formula, symmetry, system, functional, remark, result
Ga5Al2As7, Imm2, "Va_Al⁰ defect, 28-site supercell", DFT (LDA), -, computed gap between filled and empty levels 0.000 eV
Co3Pt5, P4/mmm, "(110) facet, 7.6-Å-thick slab", DFT-PBEsol, -, surface energy 2.5 J/m2
Cd4ZnS5, I-4, -, DFT (r2SCAN), -, volume 24 Å³/atom
Ti6CoS2, P31m, "Va_Ti⁰ defect (12-fold site), relative to the pure elements, supercell of 27 atoms", DFT-PBEsol, -, formation energy 2.1 eV
ruthenium monoboride, P63/mmc, "(10-10) facet, 9.8-Å-thick slab", SG4, doubtful: it includes the strain energy of another functional's geometry, surface energy 2.5 J/m2
In3Ga, Pm-3m, -, DFT (r2SCAN), -, density of states within about 0.4 eV of the Fermi level 0.443 states/eV per atom
In5PAs2Sb2, Imm2, "(100) surface, 6.6 Å film", DFT-PBEsol, -, ionization potential 4.8 eV
Ag3VF8, C222, "Va_Ag⁰ defect (2-fold site), relative to the pure elements, supercell of 36 atoms", DFT-PBEsol, -, formation energy 0.4 eV
Ta9Pd25Si2, C2, dopants far apart, hybrid DFT (HSE06), doubtful: it includes the strain energy of another functional's geometry, interaction energy of the pair (negative for attraction) 1.085 eV
MgCrIn5, P4/mmm, -, DFT-PBEsol, -, lattice constant a 4.581 Å; lattice constant c 7.630 Å
chalcopyrite silver gallium selenide, -, "Ru_Ga defect, 1 out of 10", DFT (r2SCAN), -, net spin moment of the cell 1 μB; largest spin moment on one atom 0.719 μB
tantalum disulfide, R-3m, "Zn_Ta defect, x_Zn = 25%", HSE06+D3(BJ), -, density of states within about 0.4 eV of the Fermi level 0.387 states/eV per atom
Nb3VMo2Si2, Pmm2, -, DFT (r2SCAN), -, density of states within about 0.4 eV of the Fermi level 0.666 states/eV per atom; shear modulus (Hill average) 117.1 GPa; Young's modulus (Hill average) 297.6 GPa; energy of mixing from V2MoSi and Nb2MoSi in the P42/mmc structure 17.35 meV/atom; Poisson's ratio (Hill average) 0.270; longitudinal speed of sound in a polycrystal 6.879 km/s
Hf5Ru4Co, P4/mmm, "(101) facet, 12.5-Å-thick slab", DFT-PBEsol, -, density of states within about 0.2 eV of the Fermi level 0.535 states/eV per atom
In2BPAs2, Imm2, -, DFT-PBEsol, -, density of states within about 0.4 eV of the Fermi level 0.123 states/eV per atom
TaNbWMo, P4mm, -, MACE-MPA-0 (machine-learned potential), -, elastic constant C44 56.27 GPa; Poisson's ratio (Hill average) 0.363; longitudinal speed of sound in a polycrystal 5.348 km/s; transverse speed of sound in a polycrystal 2.477 km/s; elastic Debye temperature 323.1 K
Hf3Zr4VN8, R-3m, "Va_Zr⁰ defect (site 2 of 2), 32-site supercell", DFT-PBEsol, -, density of states within about 0.4 eV of the Fermi level 0.329 states/eV per atom; spin polarisation near the Fermi level 15.31 %; net spin moment of the cell 2.563 μB; largest spin moment on one atom 1.140 μB
Ti2Se3, R-3c, "(10-11) facet, 5.2-Å-thick slab", HSEsol, doubtful: it includes the strain energy of another functional's geometry, surface energy 0.5 J/m2
CoCu2Al4, Cm, -, MACE-MPA-0 (machine-learned potential), -, volume 14 Å³/atom
Cu3Sn, I4/mmm, "Ni substituting for Cu (site 2 of 2), 1 in 24", GAM, doubtful: it includes the strain energy of another functional's geometry, substitution energy -0.5 eV
Sn3Ge7Si2, P3m1, "Bi_Sn defect (next to 1 Ge and 3 Sn), 1 out of 9", hybrid DFT (HSE06), -, density of states within about 0.4 eV of the Fermi level 0.178 states/eV per atom
ScAuSnS2Se, Cmcm, "Br_Se defect, 1 out of 6", hybrid DFT (HSE06), -, computed widest gap near the Fermi level 0.756 eV; computed gap between filled and empty levels 0.000 eV
CaCu2Si, R-3m, "(10-10) facet, 4.7-Å-thick slab", DFT (LDA), -, computed band gap 0.0 eV
HfCoGe, P-62c, "Ge_Co⁰ defect (next to 3 Ge and 6 Hf), 36-site supercell", DFT-PBEsol, -, density of states within about 0.4 eV of the Fermi level 0.392 states/eV per atom
Co2NiAl5, I4mm, -, DFT-PBEsol, -, elastic constant C33 141.1 GPa; elastic constant C44 107.1 GPa; Poisson's ratio (Hill average) 0.348; longitudinal speed of sound in a polycrystal 6.380 km/s; transverse speed of sound in a polycrystal 3.080 km/s; elastic Debye temperature 445.0 K
GdCu, -, "(110)-oriented film, ~12 Å thick, outermost Cu replaced by Mg", DFT-PBEsol, -, work function 3.9 eV
LaIrPtGa2, Cmme, "Cu substituting for Pt, 1 in 6", DFT (r2SCAN), -, density of states within about 0.4 eV of the Fermi level 0.475 states/eV per atom
MAX-phase Zr2GaC, -, "(10-10) facet, 14.3-Å-thick slab", DFT-PBEsol, -, density of states within about 0.2 eV of the Fermi level 0.491 states/eV per atom
Pb8S3Se3Te2, Pm, -, hybrid DFT (HSE06), doubtful: the cell's symmetry or starting geometry may have kept it from a lower structure, computed widest gap near the Fermi level 0.928 eV; computed gap between filled and empty levels 0.928 eV
Lu2Cu2Co2As3P, C2, -, SevenNet-l3i5 (machine-learned potential), -, highest zone-centre vibration of the computed cell 340.8 cm⁻¹
Sc2Ga8Al, P4/mmm, "Va_Al⁰ defect, relative to the pure elements, supercell of 44 atoms", r2SCAN+SOC, doubtful: it includes the strain energy of another functional's geometry, formation energy 0.1 eV
LaRuFeP2, I-4m2, -, hybrid DFT (HSE06), -, density of states within about 0.2 eV of the Fermi level 0.450 states/eV per atom